First-principles data

Compound & Symmetry & System & Theory & Remark & Result \\
\hline
ordered Ga₀.₇₅Al₀.₂₅As₀.₅Sb₀.₅ & P1 & neutral H at an interstitial site (Hᵢ), 32-atom supercell & DFT (PBEsol) & doubtful & total spin magnetic moment of the cell 0.213 Bohr magnetons; highest spin moment of any atom 0.011 Bohr magnetons \\
NbNi₂Rh & Pmmn & Ru at the Rh position (RuRh), 1-in-8 replacement & r2SCAN meta-GGA & - & N(E) within ~0.4 eV of E_F 0.652 states/eV per atom \\